Simulation summary

1. HgTaO3 (#221), neutral Ta-site vacancy, 40-atom cell: vdW-DF2 (remark: doubtful) density of states within about 0.4 eV of the Fermi level 0.117 states/eV per atom
2. B2 NiAl: optB88-vdW density of states within about 0.4 eV of the Fermi level 0.416 states/eV per atom
3. C15 HfW2 (Fd-3m): DFT-LDA density of states within about 0.4 eV of the Fermi level 0.466 states/eV per atom
4. TiMn2 (P63/mmc), Cr substituting for Mn (site 2 of 2), 12.5% Cr: GGA-PBEsol density of states within about 0.4 eV of the Fermi level 1.229 states/eV per atom
5. Ti2CN (#166), substitutional Mo impurity at the Ti site, 12.5% Mo: GGA-PBEsol density of states within about 0.4 eV of the Fermi level 0.327 states/eV per atom
6. TiMoS3Se (#156), neutral Se-on-S antisite defect (site 2 of 3), 24-atom cell: DFT-LDA (remark: doubtful) density of states within about 0.4 eV of the Fermi level 0.306 states/eV per atom
7. Nb3AsP2 (#44), substitutional Pb impurity at the As site (site 2 of 2), 25% Pb: LAK density of states within about 0.4 eV of the Fermi level 0.293 states/eV per atom
8. Ge (#206): DFT-LDA density of states within about 0.4 eV of the Fermi level 0.191 states/eV per atom
9. Si3C (#156): GGA-PBE density of states within about 0.4 eV of the Fermi level 0.197 states/eV per atom
10. Ge3Bi2Te6 (#8), substitutional B impurity at the Ge site (site 2 of 3), 1 in 9: DFT-LDA (remark: doubtful) density of states within about 0.4 eV of the Fermi level 0.281 states/eV per atom
11. NiAgAl3 (#156): r²SCAN density of states within about 0.4 eV of the Fermi level 0.200 states/eV per atom, energy of mixing from Ag2Al3 and Ni2Al3 in the P-3m1 structure -14.13 meV/atom
12. Li (#229): revTPSS density of states within about 0.4 eV of the Fermi level 0.481 states/eV per atom
13. Ta2NbC3 (P-3m1), Ti substituting for Nb, 1 in 4: r²SCAN density of states within about 0.4 eV of the Fermi level 0.316 states/eV per atom
14. CdSnTe2 (P2/m): GGA-PBE (remark: doubtful) density of states within about 0.4 eV of the Fermi level 0.225 states/eV per atom
15. TaIrO4 (#31): GGA-PBE density of states within about 0.4 eV of the Fermi level 0.332 states/eV per atom
16. Ga2PSb (#160), substitutional Cd impurity at the Ga site (next to 1 P and 3 Sb), 25% Cd: DFT-LDA density of states within about 0.4 eV of the Fermi level 0.173 states/eV per atom
17. W2CuAl5 (#123), neutral H interstitial, 32-atom cell: r²SCAN density of states within about 0.4 eV of the Fermi level 0.153 states/eV per atom
18. TaNbCo4 (#216), substitutional Fe impurity at the Co site, 1 in 16: GGA-PBEsol density of states within about 0.4 eV of the Fermi level 1.437 states/eV per atom, spin polarisation near the Fermi level -7.07 %
19. YPd3N2I2 (#9), substitutional Br impurity at the I site (3-fold site), 1 in 8: GGA-PBE density of states within about 0.4 eV of the Fermi level 0.395 states/eV per atom
20. GaAlNAs (#156): LAK density of states within about 0.4 eV of the Fermi level 0.056 states/eV per atom
21. Al4Zr3C6 (#166), substitutional P impurity at the C site (next to 6 Zr), 16.7% P: r²SCAN density of states within about 0.4 eV of the Fermi level 0.183 states/eV per atom
22. TaWS4 (P-6m2): r²SCAN density of states within about 0.4 eV of the Fermi level 0.325 states/eV per atom
23. W6Re (#12), substitutional vanadium impurity at the W site (next to 2 Re and 6 W), 16.7% V: r²SCAN+rVV10 density of states within about 0.4 eV of the Fermi level 0.482 states/eV per atom
24. Hg5STe4 (#160), substitutional Cl impurity at the Te site (site 3 of 4), 25% Cl: GGA-PBEsol density of states within about 0.4 eV of the Fermi level 0.206 states/eV per atom